{"compound": "HfO2/SiO2 on Si0.75Ge0.25(001) strained to Si", "system": "Ge atom (bonded to 3 Si at 2.37 to 2.55 Å; 2.2 Å from the defect's centre; 3.3 Å into the Si0.75Ge0.25 from the Si0.75Ge0.25/SiO2 interface at the channel's upper face) at a Si vacancy (charge 0; 1.7 Å into the Si0.75Ge0.25 from the Si0.75Ge0.25/SiO2 interface at the channel's upper face) in a stack", "method": "HSE06 hybrid DFT", "remark": "one small model of the interface; the alloy is an ordered stand-in; atoms move off their sites", "ground-state intrinsic atomic orbital charge q_IAO of Ge [e]": -0.08}
{"compound": "GeO2/Ge(001) stack (structure 2)", "system": "Ge atom (bonded to 3 Ge at 2.50 to 2.57 Å; 0.0 Å from the defect's centre; at the interface) at a Ge dangling bond (backed by three Ge) (charge 0; spin moment 1 μB; at the interface) in a stack", "method": "HSE06 hybrid DFT", "remark": "one small model of the interface", "ground-state intrinsic atomic orbital charge q_IAO of Ge [e]": 0.04}